Simulation summary

1. V₄Ir₅Zn in #123: r2SCAN meta-GGA density of states at the Fermi level with spin-orbit coupling 0.67 per eV per atom, cohesive energy Ec including the spin-orbit interaction 5.72 eV/atom
2. Mg₂PtNpO₈ in #65: r2SCAN meta-GGA density of states at the Fermi level with spin-orbit coupling 0.39 per eV per atom
3. CaScSn₆ in #123: r2SCAN meta-GGA density of states at the Fermi level with spin-orbit coupling 0.42 per eV per atom
4. Sc₂Pd₉Au in #123: r2SCAN meta-GGA density of states at the Fermi level with spin-orbit coupling 0.86 per eV per atom
5. Sc₁₁Ir₄Al₉ in #65: r2SCAN meta-GGA density of states at the Fermi level with spin-orbit coupling 0.43 per eV per atom, cohesive energy Ec including the spin-orbit interaction 4.97 eV/atom
6. Tl2Mn2SnS6 in C2/m: r2SCAN meta-GGA density of states at the Fermi level with spin-orbit coupling 0.34 per eV per atom
7. HfCuAu in #107: r2SCAN meta-GGA density of states at the Fermi level with spin-orbit coupling 0.33 per eV per atom
8. Pt₂AuAl₂ in #127: r2SCAN meta-GGA density of states at the Fermi level with spin-orbit coupling 0.19 per eV per atom
9. Hf₄N₃ in #12: r2SCAN meta-GGA density of states at the Fermi level with spin-orbit coupling 0.38 per eV per atom, cohesive energy Ec including the spin-orbit interaction 7.13 eV/atom
10. Pt2Bi3 in R-3c: r²SCAN+rVV10 density of states at the Fermi level with spin-orbit coupling 0.44 per eV per atom
11. Y3Ir2Ga9 in Immm: r2SCAN meta-GGA density of states at the Fermi level with spin-orbit coupling 0.25 per eV per atom
12. Hf3Pt4Si4 in Immm: r2SCAN meta-GGA density of states at the Fermi level with spin-orbit coupling 0.16 per eV per atom, cohesive energy Ec including the spin-orbit interaction 6.20 eV/atom